Calculated properties

MgCl2 on SnS2 in antiparallel stacking halfway between AbC AcB and AbC BaC, sites lettered from the bottom, anions in capitals, strained to a common lattice
functional: HSE06-D3(BJ) on r²SCAN+rVV10 geometries
remark: not checked against measurements; sensitive to the layer spacing, which this method didn't relax
E_tot − E_tot(AbC AcB stacking): 14.78 meV per unit cell

bilayer of ZrSSe (S-Zr-Se from the bottom) midway between AbC AcB and AbC BaC stacking, sites lettered from the bottom, anions in capitals
functional: r²SCAN+rVV10
remark: not checked against measurements
E_tot − E_tot(AbC AcB stacking): 11.20 meV per unit cell
perpendicular distance between facing atomic planes of neighbouring layers: 3.211 Å
Δφ (electrostatic potential in vacuum, above minus below): -131.5 mV

antiparallel two-layer stack with ZrSe2 below, CdCl2 above and atomic planes ordered AbC BaC from the bottom up, sites lettered from the bottom, anions in capitals, strained to a common lattice
functional: rev-vdW-DF2
remark: not checked against measurements; sensitive to the choice of valence shells
E_tot − E_tot(AbC AcB stacking): 9.38 meV per unit cell
perpendicular distance between facing atomic planes of neighbouring layers: 3.095 Å